Relaxed structures from a DFT study of Gd on Zn's site in Zn4SeS3 (P-43m)

They can include metastable forms and reference structures, such as a clean host or a free molecule. Learned potentials proposed many of the starting structures, and made any amorphous part.

A periodic cell (GdS18Se6Zn23, charge -1), relaxed in HSE06 with forces of up to 0.10 eV/Å left:
48
Lattice="-5.4591 -5.4591 5.4591 -5.4591 5.4591 5.4591 -5.4591 0 -10.9182" pbc="T T T"
Zn -6.909 1.364 -6.853
S -7.948 -2.561 -5.681
Se -5.389 0.036 -5.508
S -8.209 2.714 -5.496
Se -10.925 0.01 -5.447
Zn -9.498 1.415 -4.062
Zn -6.764 -1.346 -4.008
Gd -9.29 -3.975 -3.936
S -8.131 0.086 -2.758
S -11.189 -2.616 -2.707
S -2.718 -0.052 -2.699
S -10.914 2.701 -2.748
S -5.412 2.679 -2.697
Zn -9.001 -1.92 -1.808
Zn -7.236 -3.711 -1.675
Zn -4.038 -1.428 -1.363
Zn -12.193 1.269 -1.427
Zn -6.851 1.426 -1.368
Zn -9.512 3.929 -1.336
Se -10.763 -0.151 -0.137
Se -5.469 -0.029 0.019
S -8.176 2.67 0.075
S -8.138 -2.671 0.311
Zn -12.143 -1.519 1.271
Zn -6.831 4.105 1.35
Zn -9.562 1.293 1.369
Zn -4.084 1.414 1.36
Zn -9.478 -4.094 1.461
Zn -6.826 -1.33 1.567
S -2.754 0.018 2.683
S -10.812 2.738 2.702
S -5.471 2.731 2.702
S -5.439 -2.735 2.81
S -13.458 -0.375 2.808
S -8.205 0.047 2.818
Zn -4.063 -1.339 4.03
Zn -4.073 4.038 4.028
Zn -6.922 -4.044 4.052
Zn -9.623 -1.317 4.09
Zn -6.861 1.443 4.084
S -8.261 -2.699 5.417
Se -11.079 0.127 5.351
Se -5.575 5.369 5.406
S -8.219 2.69 5.513
Zn -7.003 -1.326 6.804
Zn -9.647 1.362 6.823
Zn -6.905 4.006 6.896
S -8.268 0.048 8.186

A periodic cell (GdS18Se6Zn23, charge -3), relaxed in HSE06:
48
Lattice="-5.4591 -5.4591 5.4591 -5.4591 5.4591 5.4591 -5.4591 0 -10.9182" pbc="T T T"
Zn -6.918 1.38 -6.935
S -7.911 -2.355 -5.625
Se -5.297 0.111 -5.602
S -8.186 2.623 -5.47
Gd -9.237 -4.067 -4.084
Zn -6.671 -1.185 -4.061
Zn -9.563 1.439 -4.011
Zn -12.385 3.883 -3.94
S -11.199 -2.637 -2.826
S -8.124 0.081 -2.761
S -2.719 -0.086 -2.743
S -5.396 2.635 -2.696
S -11.011 2.578 -2.638
Zn -7.328 -3.67 -1.785
Zn -9.091 -1.92 -1.841
Zn -4.047 -1.437 -1.39
Zn -6.86 1.406 -1.36
Zn -9.547 3.871 -1.429
Zn -12.661 0.924 -0.892
Zn -14.413 -0.745 -0.778
Se -10.63 -0.233 -0.16
Se -0.271 -0.15 0.001
Se -5.466 -0.042 0.021
S -8.184 2.675 0.051
S -8.067 -2.679 0.308
Zn -12.12 -1.546 1.232
Zn -9.531 1.277 1.348
Zn -9.426 -4.072 1.442
Zn -4.148 1.473 1.395
Zn -6.771 4.045 1.352
Zn -6.803 -1.341 1.601
S -2.782 0.018 2.639
S -10.829 2.756 2.637
S -5.429 2.804 2.741
S -5.416 -2.762 2.833
S -13.439 -0.434 2.795
S -8.194 0.045 2.828
Zn -6.932 -4.093 4.036
Zn -4.061 -1.296 4.041
Zn -6.822 1.515 4.02
Zn -9.642 -1.319 4.081
Se -11.138 0.12 5.291
S -8.298 -2.744 5.353
Se -5.482 0.045 5.435
S -8.253 2.68 5.476
Zn -7.024 -1.349 6.699
Zn -9.685 1.329 6.758
S -8.283 0.018 7.968

A periodic cell (GdS18Se6Zn23, charge -2, net moment 1 μB), relaxed in HSE06:
48
Lattice="-5.4591 -5.4591 5.4591 -5.4591 5.4591 5.4591 -5.4591 0 -10.9182" pbc="T T T"
Zn -6.867 -1.403 -9.508
Zn -6.856 1.316 -6.812
S -7.942 -2.634 -5.866
Se -10.874 -0.012 -5.452
S -8.191 2.727 -5.528
Se -5.546 -0.1 -5.367
Zn -4.091 1.315 -4.056
Zn -9.471 1.459 -4.078
Gd -9.206 -3.927 -3.937
Zn -7.18 -1.623 -3.78
S -10.889 2.744 -2.787
S -11.146 -2.657 -2.67
S -2.733 -0.026 -2.699
S -8.154 0.262 -2.658
Zn -8.983 -1.885 -1.884
Zn -7.22 -3.783 -1.613
Zn -12.161 1.247 -1.524
Zn -4.045 -1.417 -1.369
Zn -6.828 1.544 -1.331
Zn -9.565 3.992 -1.293
Se -10.78 -0.13 -0.126
Se -5.476 -0.003 0.011
S -8.193 2.723 0.121
S -8.199 -2.682 0.271
Zn -12.157 -1.508 1.282
Zn -9.578 1.316 1.377
Zn -4.077 1.426 1.354
Zn -6.835 4.118 1.393
Zn -6.861 -1.342 1.511
S -2.74 0.044 2.658
S -5.463 2.728 2.716
S -10.83 -2.752 2.757
S -5.457 -2.724 2.752
S -13.447 -0.402 2.843
S -8.184 0.054 2.805
S -10.803 2.709 2.755
Zn -6.9 -4.044 4.032
Zn -4.041 -1.36 3.975
Zn -9.59 -1.303 4.085
Zn -6.837 1.426 4.104
S -8.239 -2.703 5.403
Se -11.053 0.109 5.383
Se -5.523 5.419 5.388
S -8.192 2.718 5.506
Zn -6.929 -1.387 6.804
Zn -9.608 1.378 6.816
S -8.238 0.004 8.117
Zn -9.513 -1.401 9.475

A periodic cell (GdS18Se6Zn23, charge +1), relaxed in DD-RSH-CAM with forces of up to 0.14 eV/Å left:
48
Lattice="-5.4591 -5.4591 5.4591 -5.4591 5.4591 5.4591 -5.4591 0 -10.9182" pbc="T T T"
Zn -6.94 1.383 -6.81
S -8.041 -2.551 -5.633
Se -5.418 0.04 -5.507
S -8.216 2.739 -5.433
Zn -6.773 -1.31 -4.052
Zn -9.52 1.379 -4.065
Gd -9.454 -4.014 -4.014
S -2.739 -0.027 -2.754
S -10.888 2.742 -2.766
S -5.477 -2.725 -2.728
S -8.193 -0.009 -2.735
S -5.417 2.674 -2.718
S -11.078 -2.564 -2.591
Zn -12.25 1.389 -1.473
Zn -4.061 -1.401 -1.401
Zn -6.851 1.381 -1.396
Zn -6.775 -4.05 -1.313
Zn -9.512 -1.314 -1.319
Zn -9.523 3.959 -1.319
S -8.187 -2.722 -0.016
Se -10.951 0.041 0.048
Se -5.459 -0.018 -0.01
S -8.173 2.67 0.04
Zn -9.484 -4.067 1.386
Zn -12.237 -1.497 1.393
Zn -6.869 -1.382 1.39
Zn -9.516 1.393 1.449
Zn -4.077 1.407 1.351
Zn -6.855 4.038 1.405
S -5.479 -2.719 2.719
S -8.19 -0.013 2.742
S -2.723 0.037 2.675
S -5.462 2.693 2.716
S -13.486 -0.175 2.893
Zn -6.92 -4.033 3.994
Zn -4.099 -1.318 3.962
Zn -4.047 4.002 4.003
Zn -9.522 -1.403 4.053
Zn -6.861 1.388 4.06
Se -5.575 5.355 5.339
S -8.187 -2.727 5.446
S -8.211 2.702 5.446
Se -10.888 -0.034 5.498
Se -5.459 -0.008 5.46
Zn -6.949 -1.322 6.824
Zn -9.541 1.414 6.864
Zn -6.916 4.004 6.865
S -8.223 0.038 8.21

A periodic cell (GdS18Se6Zn23, net moment 1 μB), relaxed in DD-RSH-CAM with forces of up to 0.12 eV/Å left:
48
Lattice="-5.4591 -5.4591 5.4591 -5.4591 5.4591 5.4591 -5.4591 0 -10.9182" pbc="T T T"
Zn -6.941 1.345 -6.838
S -7.959 -2.556 -5.712
Se -5.393 0.03 -5.515
S -8.221 2.715 -5.48
Zn -9.508 1.389 -4.076
Zn -6.773 -1.339 -4.043
Gd -9.269 -3.875 -3.894
S -8.158 0.033 -2.759
S -10.897 2.714 -2.777
S -11.184 -2.593 -2.65
S -2.711 -0.052 -2.713
S -5.408 2.659 -2.723
Zn -9.364 -1.552 -1.498
Zn -12.213 1.304 -1.489
Zn -6.956 -3.951 -1.446
Zn -4.051 -1.428 -1.39
Zn -6.855 1.401 -1.392
Zn -9.519 3.934 -1.349
Se -10.837 -0.079 -0.069
Se -5.468 -0.031 -0.009
S -8.158 -2.718 0.133
S -8.173 2.669 0.053
Zn -12.188 -1.538 1.306
Zn -9.468 -4.108 1.432
Zn -9.529 1.335 1.398
Zn -4.092 1.413 1.351
Zn -6.839 4.063 1.376
Zn -6.845 -1.365 1.468
S -2.752 0.02 2.66
S -10.879 2.721 2.703
S -5.462 2.721 2.716
S -5.472 -2.74 2.755
S -13.455 -0.3 2.833
S -8.191 0.01 2.77
Zn -9.57 -1.372 4.049
Zn -4.085 -1.345 3.976
Zn -4.079 4.049 4.041
Zn -6.892 -4.068 4.055
Zn -6.853 1.41 4.067
S -8.236 -2.723 5.413
Se -10.973 0.042 5.416
Se -5.506 5.426 5.45
Se -5.461 -0.019 5.457
S -8.2 2.702 5.472
Zn -7 -1.33 6.794
Zn -9.585 1.404 6.833
Zn -6.888 4.026 6.86
S -8.261 0.038 8.181

A periodic cell (GdS18Se6Zn23, charge -1), relaxed in DD-RSH-CAM with forces of up to 0.13 eV/Å left:
48
Lattice="-5.4591 -5.4591 5.4591 -5.4591 5.4591 5.4591 -5.4591 0 -10.9182" pbc="T T T"
Zn -6.912 1.356 -6.849
S -7.931 -2.585 -5.69
Se -10.913 0.016 -5.454
Se -5.386 0.033 -5.505
S -8.217 2.717 -5.508
Zn -9.49 1.423 -4.062
Zn -6.776 -1.366 -3.994
Gd -9.296 -3.964 -3.921
S -8.125 0.09 -2.762
S -10.908 2.712 -2.757
S -11.21 -2.618 -2.715
S -2.72 -0.052 -2.688
S -5.404 2.669 -2.697
Zn -9.051 -1.882 -1.759
Zn -7.229 -3.719 -1.655
Zn -12.183 1.257 -1.457
Zn -4.037 -1.442 -1.367
Zn -6.853 1.43 -1.371
Zn -9.505 3.931 -1.343
Se -10.764 -0.156 -0.143
Se -5.468 -0.034 0.008
S -8.175 2.671 0.076
S -8.132 -2.672 0.32
Zn -12.137 -1.544 1.262
Zn -9.549 1.285 1.365
Zn -4.086 1.413 1.352
Zn -6.842 4.109 1.355
Zn -9.473 -4.103 1.46
Zn -6.814 -1.329 1.572
S -2.762 0.02 2.684
S -10.807 2.725 2.693
S -5.47 2.735 2.691
S -5.44 -2.736 2.823
S -13.453 -0.381 2.785
S -8.192 0.047 2.818
Zn -4.051 -1.348 4.037
Zn -4.088 4.045 4.031
Zn -6.925 -4.042 4.063
Zn -9.627 -1.31 4.078
Zn -6.856 1.456 4.082
S -8.273 -2.689 5.413
Se -11.081 0.129 5.358
Se -5.564 5.387 5.43
S -8.216 2.693 5.518
Zn -7.008 -1.317 6.791
Zn -9.652 1.375 6.824
Zn -6.907 4.012 6.899
S -8.28 0.041 8.178

A periodic cell (GdS18Se6Zn23, charge -3), relaxed in DD-RSH-CAM with forces of up to 0.18 eV/Å left:
48
Lattice="-5.4591 -5.4591 5.4591 -5.4591 5.4591 5.4591 -5.4591 0 -10.9182" pbc="T T T"
Zn -6.918 1.367 -6.942
S -7.915 -2.346 -5.626
Se -5.294 0.113 -5.598
S -8.21 2.605 -5.487
Gd -9.226 -4.076 -4.088
Zn -6.677 -1.193 -4.05
Zn -9.562 1.424 -3.996
Zn -12.388 3.877 -3.925
S -11.195 -2.657 -2.848
S -2.723 -0.077 -2.736
S -8.115 0.076 -2.747
S -5.401 2.65 -2.72
S -11.037 2.542 -2.613
Zn -7.307 -3.718 -1.75
Zn -9.105 -1.915 -1.8
Zn -4.052 -1.433 -1.389
Zn -6.851 1.422 -1.366
Zn -9.564 3.846 -1.406
Zn -12.631 0.948 -0.966
Zn -14.424 -0.76 -0.816
Se -10.616 -0.247 -0.166
Se -0.255 -0.14 0.04
Se -5.463 -0.03 0.027
S -8.169 2.673 0.066
S -8.043 -2.676 0.32
Zn -12.153 -1.542 1.195
Zn -9.523 1.27 1.346
Zn -9.422 -4.066 1.437
Zn -4.141 1.487 1.395
Zn -6.773 4.059 1.364
Zn -6.787 -1.332 1.615
S -2.791 0.016 2.632
S -10.826 2.748 2.636
S -13.469 -0.473 2.793
S -8.175 0.064 2.833
S -5.399 2.838 2.752
S -5.416 -2.767 2.852
Zn -4.063 -1.287 4.048
Zn -6.808 1.547 4.024
Zn -6.928 -4.103 4.057
Zn -9.646 -1.305 4.054
S -8.313 -2.734 5.335
Se -11.146 0.129 5.281
Se -5.491 0.05 5.436
S -8.257 2.692 5.479
Zn -7.025 -1.359 6.687
Zn -9.702 1.348 6.748
S -8.3 0.015 7.941

A periodic cell (GdS18Se6Zn23, charge -2, net moment 1 μB), relaxed in DD-RSH-CAM:
48
Lattice="-5.4591 -5.4591 5.4591 -5.4591 5.4591 5.4591 -5.4591 0 -10.9182" pbc="T T T"
Zn -6.864 -1.4 -9.51
Zn -6.868 1.303 -6.805
S -7.934 -2.666 -5.848
S -8.2 2.728 -5.535
Se -5.545 -0.105 -5.364
Se -10.868 -0.017 -5.447
Zn -4.086 1.306 -4.056
Zn -9.468 1.464 -4.078
Gd -9.236 -3.922 -3.918
Zn -7.184 -1.632 -3.77
S -10.886 2.749 -2.788
S -11.177 -2.652 -2.662
S -2.731 -0.029 -2.694
S -8.142 0.266 -2.668
Zn -9.041 -1.835 -1.826
Zn -7.225 -3.779 -1.61
Zn -12.152 1.235 -1.536
Zn -4.043 -1.432 -1.377
Zn -6.822 1.55 -1.337
Zn -9.556 3.999 -1.302
Se -10.756 -0.15 -0.147
Se -5.475 -0.011 0.002
S -8.189 2.726 0.113
S -8.187 -2.687 0.284
Zn -12.152 -1.521 1.266
Zn -9.565 1.307 1.366
Zn -4.078 1.422 1.351
Zn -6.836 4.122 1.39
Zn -6.85 -1.338 1.52
S -10.822 -2.749 2.75
S -2.747 0.035 2.66
S -10.801 2.694 2.743
S -5.461 2.735 2.71
S -5.452 -2.721 2.762
S -13.439 -0.398 2.82
S -8.176 0.059 2.807
Zn -6.902 -4.04 4.034
Zn -4.025 -1.375 3.993
Zn -9.593 -1.293 4.077
Zn -6.827 1.429 4.105
S -8.248 -2.7 5.399
Se -11.057 0.118 5.377
Se -5.519 5.431 5.395
S -8.186 2.715 5.506
Zn -6.943 -1.379 6.797
Zn -9.614 1.388 6.813
S -8.248 0.012 8.112
Zn -9.518 -1.389 9.475

A periodic cell (GdS18Se6Zn23, atomic moments summing to 0.5 μB), relaxed in r2SCAN:
48
Lattice="-5.4591 -5.4591 5.4591 -5.4591 5.4591 5.4591 -5.4591 0 -10.9182" pbc="T T T"
Zn -6.939 1.343 -6.8
S -8.068 -2.552 -5.732
S -8.239 2.717 -5.472
Se -5.487 -0.021 -5.427
Zn -9.523 1.398 -4.065
Zn -6.893 -1.481 -3.951
Gd -9.312 -3.843 -3.837
S -10.922 2.708 -2.759
S -8.207 0.031 -2.718
S -2.694 0.005 -2.743
S -5.42 2.68 -2.737
S -11.163 -2.539 -2.561
Zn -6.984 -3.897 -1.578
Zn -12.304 1.361 -1.5
Zn -3.985 -1.372 -1.383
Zn -6.857 1.415 -1.405
Zn -9.514 -1.335 -1.338
Zn -9.588 3.935 -1.295
S -8.225 -2.703 0.037
Se -10.968 0.043 0.042
Se -5.463 -0.012 -0.019
S -8.175 2.681 0.045
Zn -4.084 1.429 1.341
Zn -9.499 -4.096 1.396
Zn -12.267 -1.525 1.361
Zn -6.877 -1.386 1.395
Zn -9.486 1.378 1.435
Zn -6.837 4.09 1.357
S -2.731 0.049 2.646
S -5.479 -2.715 2.697
S -5.476 2.725 2.695
S -10.787 2.766 2.741
S -8.18 -0.014 2.752
S -13.552 -0.317 2.87
Zn -4.107 -1.305 3.92
Zn -6.865 -4.036 4.036
Zn -6.866 1.416 4.049
Zn -4.083 4.039 4.016
Zn -9.576 -1.365 4.052
S -8.21 -2.707 5.413
Se -5.469 -0.002 5.438
Se -10.999 0.079 5.371
Se -5.466 5.449 5.423
S -8.171 2.728 5.469
Zn -6.97 -1.322 6.803
Zn -9.586 1.412 6.792
Zn -6.849 4.055 6.849
S -8.27 0.036 8.153
